Calculated properties

[HISS + transition-state theory with a kT/h prefactor] near-interface oxygen vacancy in a-ZrO2/a-SiO2, 1.5 Å into the amorphous SiO2 from interface 1, total charge +1, reaction: H in the O vacancy → the vacancy + H on a nearby anion (remark: one path at one site in one model; may include a change elsewhere in the stack; not checked against measurements): log10 of the forward rate constant (s⁻¹) from the ZPE-corrected barrier at 125 °C = -20.9, log10 of the forward rate constant (s⁻¹) from the ZPE-corrected barrier at 400 °C = -6.9, log10 k_−1 (k_−1 in s⁻¹, reverse step, ZPE-corrected) at 125 °C = 8.3, log10 k_−1 (k_−1 in s⁻¹, reverse step, ZPE-corrected) at 400 °C = 10.4
[HSE06 + transition-state theory with a kT/h prefactor] regular In-O bonding site near the all-amorphous interface of Al2O3 on In3GaZn2O8, 3.3 Å into the amorphous In3GaZn2O8 from interface 2, total charge 0, reaction: In-O + H2O → In-OH + H-O (remark: one path at one site in one model; an end point may not be fully relaxed; not checked against measurements): log10 of the forward rate constant (s⁻¹) from the ZPE-corrected barrier at 125 °C = 9.7, log10 of the forward rate constant (s⁻¹) from the ZPE-corrected barrier at 400 °C = 11.2, log10 k_−1 (k_−1 in s⁻¹, reverse step, ZPE-corrected) at 125 °C = 5.3, log10 k_−1 (k_−1 in s⁻¹, reverse step, ZPE-corrected) at 400 °C = 8.6
[HSE06 + transition-state theory with a kT/h prefactor] Ge dangling bond with mixed back-bonding (two Si, one Ge) near SiO2-covered relaxed Si0.5Ge0.5(001), 1.4 Å into the Si0.5Ge0.5 from interface 1, total charge 0, reaction: Ge• + H2 → Ge-H + H (remark: one path at one site in one model; the released atom ends up bonded, not free; an end point may not be fully relaxed; this method missed its lab check): log10 of the forward rate constant (s⁻¹) from the ZPE-corrected barrier at 125 °C = -2.4, log10 of the forward rate constant (s⁻¹) from the ZPE-corrected barrier at 400 °C = 4.1, log10 k_−1 (k_−1 in s⁻¹, reverse step, ZPE-corrected) at 125 °C = 3.2, log10 k_−1 (k_−1 in s⁻¹, reverse step, ZPE-corrected) at 400 °C = 7.4
[RPBE + transition-state theory with a kT/h prefactor] V_O near the nitrided SiO2/polar-face 4H-SiC interface, 0.4 Å into the amorphous SiO2 from interface 1, the Si face, (0001), of 4H-SiC against nitrided SiO2, total charge 0, reaction: Si-Si + H2O → Si-OH + H-Si (remark: one path at one site in one model; may include a change elsewhere in the stack; an end point may not be fully relaxed; not checked against measurements): log10 of the forward rate constant (s⁻¹) from the ZPE-corrected barrier at 125 °C = -0.1, log10 of the forward rate constant (s⁻¹) from the ZPE-corrected barrier at 400 °C = 5.4, log10 k_−1 (k_−1 in s⁻¹, reverse step, ZPE-corrected) at 125 °C = -7.6, log10 k_−1 (k_−1 in s⁻¹, reverse step, ZPE-corrected) at 400 °C = 1.0
[RPBE + transition-state theory with a kT/h prefactor] near-interface oxygen vacancy in a-Al2O3/a-InGaZnO4, 1.4 Å into the amorphous Al2O3 from interface 2, total charge 0, reaction: the O vacancy + H2 → 2 H on its cations (remark: one path at one site in one model; not checked against measurements): log10 of the forward rate constant (s⁻¹) from the ZPE-corrected barrier at 125 °C = -3.9, log10 of the forward rate constant (s⁻¹) from the ZPE-corrected barrier at 400 °C = 3.2, log10 k_−1 (k_−1 in s⁻¹, reverse step, ZPE-corrected) at 125 °C = -8.2, log10 k_−1 (k_−1 in s⁻¹, reverse step, ZPE-corrected) at 400 °C = 0.6
[r2SCAN + transition-state theory with a kT/h prefactor] a regular O atom near the interface of amorphous SiO2 on β-Ga2O3(-201), 5.8 Å into the amorphous SiO2 from interface 2, total charge +1, reaction: among the atoms of O-H, a step that breaks O-H and forms O-H (remark: one path at one site in one model; a more direct path may be much lower; not checked against measurements): log10 of the forward rate constant (s⁻¹) from the ZPE-corrected barrier at 125 °C = -6.0, log10 of the forward rate constant (s⁻¹) from the ZPE-corrected barrier at 400 °C = 2.0, log10 k_−1 (k_−1 in s⁻¹, reverse step, ZPE-corrected) at 125 °C = -1.9, log10 k_−1 (k_−1 in s⁻¹, reverse step, ZPE-corrected) at 400 °C = 4.4
[HSE06 + transition-state theory with a kT/h prefactor] N vacancy near the Si3N4/polar-GaN interfaces, 0.8 Å into the GaN from interface 2, the N face, (000-1), of GaN against Si3N4, total charge +2, reaction: H in the N vacancy → the vacancy + H on a nearby anion (remark: one path at one site in one model; not checked against measurements): log10 of the forward rate constant (s⁻¹) from the ZPE-corrected barrier at 125 °C = -9.5, log10 of the forward rate constant (s⁻¹) from the ZPE-corrected barrier at 400 °C = -0.1, log10 k_−1 (k_−1 in s⁻¹, reverse step, ZPE-corrected) at 125 °C = -30.0, log10 k_−1 (k_−1 in s⁻¹, reverse step, ZPE-corrected) at 400 °C = -12.2
[HISS + transition-state theory with a kT/h prefactor] O-vacancy defect near the Hf0.5Zr0.5O2(100) (orthorhombic)/Al2O3 (amorphous) interface, 0.0 Å into the amorphous Al2O3 from interface 1, total charge +1, reaction: H in the O vacancy → the vacancy + H on a nearby anion (remark: one path at one site in one model; not checked against measurements): log10 of the forward rate constant (s⁻¹) from the ZPE-corrected barrier at 125 °C = -24.2, log10 of the forward rate constant (s⁻¹) from the ZPE-corrected barrier at 400 °C = -8.8
[r2SCAN+rVV10 + transition-state theory with a kT/h prefactor] regular Al-O bonding site near the all-amorphous interface of HfO2 on Al2O3, 1.3 Å into the amorphous Al2O3 from interface 1, total charge 0, reaction: Al-O + H2 → Al-H + H-O (remark: one path at one site in one model; the bonds that change differ from those named; not checked against measurements): log10 of the forward rate constant (s⁻¹) from the ZPE-corrected barrier at 125 °C = -3.7, log10 of the forward rate constant (s⁻¹) from the ZPE-corrected barrier at 400 °C = 3.3, log10 k_−1 (k_−1 in s⁻¹, reverse step, ZPE-corrected) at 125 °C = 9.8, log10 k_−1 (k_−1 in s⁻¹, reverse step, ZPE-corrected) at 400 °C = 11.3
[r2SCAN + transition-state theory with a kT/h prefactor] regular Ga-O bonding site near the all-amorphous interface of HfO2 on InGaZnO4, 1.4 Å into the amorphous InGaZnO4 from interface 1, total charge 0, reaction: among the atoms of Ga-O + HF, a step that breaks Ga-O, In-O, In-O, In-O, In-F, In-O, In-O, Zn-O, Zn-O, O-Hf, O-Hf and Hf-O and forms Ga-F, Ga-O, Ga-O, Ga-O, In-O, In-O, In-O, In-O, Zn-O, O-Hf, Hf-O, Hf-O and Hf-H (remark: one path at one site in one model; a more direct path may be much lower; may include a change elsewhere in the stack; not checked against measurements): log10 of the forward rate constant (s⁻¹) from the ZPE-corrected barrier at 125 °C = -4.0, log10 of the forward rate constant (s⁻¹) from the ZPE-corrected barrier at 400 °C = 3.1, log10 k_−1 (k_−1 in s⁻¹, reverse step, ZPE-corrected) at 125 °C = 10.6, log10 k_−1 (k_−1 in s⁻¹, reverse step, ZPE-corrected) at 400 °C = 11.8
[HSE06 + transition-state theory with a kT/h prefactor] SiO2 layer on Si(001) (model no. 2), Si dangling bond (backed by three Si, a model of the Pb1 centre) near the interface, 1.1 Å into the Si from interface 2, total charge 0, reaction: Si• + H2 → Si-H + H (remark: one path at one site in one model; the released atom ends up bonded, not free; this method missed its lab check): log10 of the forward rate constant (s⁻¹) from the ZPE-corrected barrier at 125 °C = 1.3, log10 of the forward rate constant (s⁻¹) from the ZPE-corrected barrier at 400 °C = 6.3, log10 k_−1 (k_−1 in s⁻¹, reverse step, ZPE-corrected) at 125 °C = 6.2, log10 k_−1 (k_−1 in s⁻¹, reverse step, ZPE-corrected) at 400 °C = 9.2
[HSE06 + transition-state theory with a kT/h prefactor] O-vacancy defect near the Al2O3–In0.5Ga0.5As(001) (cation-terminated) interface, 1.0 Å into the amorphous Al2O3 from interface 1, the upper cation-terminated (001) face of In0.5Ga0.5As against Al2O3, total charge +1, reaction: H in the O vacancy → the vacancy + H on a nearby anion (remark: one path at one site in one model; not checked against measurements): log10 of the forward rate constant (s⁻¹) from the ZPE-corrected barrier at 125 °C = -16.8, log10 of the forward rate constant (s⁻¹) from the ZPE-corrected barrier at 400 °C = -4.4, log10 k_−1 (k_−1 in s⁻¹, reverse step, ZPE-corrected) at 125 °C = 2.9, log10 k_−1 (k_−1 in s⁻¹, reverse step, ZPE-corrected) at 400 °C = 7.2
[HSE06 + transition-state theory with a kT/h prefactor] near-interface oxygen vacancy in a-Al2O3/a-InGa3Zn2O8, 0.4 Å into the amorphous Al2O3 from interface 2, total charge +1, reaction: H in the O vacancy → the vacancy + H on a nearby anion (remark: one path at one site in one model; not checked against measurements): log10 of the forward rate constant (s⁻¹) from the ZPE-corrected barrier at 125 °C = -8.6, log10 of the forward rate constant (s⁻¹) from the ZPE-corrected barrier at 400 °C = 0.4
[r2SCAN + transition-state theory with a kT/h prefactor] vacant O site near the boundary between Al2O3 and Al0.25Ga0.75N(0001), 1.1 Å into the amorphous Al2O3 from interface 2, the N face, (000-1), of Al0.25Ga0.75N against Al2O3, total charge +1, reaction: H in the O vacancy → the vacancy + H on a nearby anion (remark: one path at one site in one model; not checked against measurements): log10 of the forward rate constant (s⁻¹) from the ZPE-corrected barrier at 125 °C = -13.8, log10 of the forward rate constant (s⁻¹) from the ZPE-corrected barrier at 400 °C = -2.7
[HSE06 + transition-state theory with a kT/h prefactor] near-interface oxygen vacancy in a-HfO2/a-InGa3Zn2O8, 0.7 Å into the amorphous InGa3Zn2O8 from interface 1, total charge +1, reaction: H in the O vacancy → the vacancy + H on a nearby anion (remark: one path at one site in one model; not checked against measurements): log10 of the forward rate constant (s⁻¹) from the ZPE-corrected barrier at 125 °C = 3.1, log10 of the forward rate constant (s⁻¹) from the ZPE-corrected barrier at 400 °C = 7.4, log10 k_−1 (k_−1 in s⁻¹, reverse step, ZPE-corrected) at 125 °C = 0.2, log10 k_−1 (k_−1 in s⁻¹, reverse step, ZPE-corrected) at 400 °C = 5.7
[r2SCAN+rVV10 + transition-state theory with a kT/h prefactor] a Si dangling bond (backed by three O) near the interface of SiO2 on Si0.75Ge0.25(001) strained to Si, 3.6 Å into the amorphous SiO2 from interface 2, total charge 0, reaction: Si-H + H′2 → Si-H′ + HH′ (remark: one path at one site in one model; the same calculation in HSE06 missed its lab check): log10 of the forward rate constant (s⁻¹) from the ZPE-corrected barrier at 125 °C = -16.7, log10 of the forward rate constant (s⁻¹) from the ZPE-corrected barrier at 400 °C = -4.3, log10 k_−1 (k_−1 in s⁻¹, reverse step, ZPE-corrected) at 125 °C = -20.9, log10 k_−1 (k_−1 in s⁻¹, reverse step, ZPE-corrected) at 400 °C = -6.9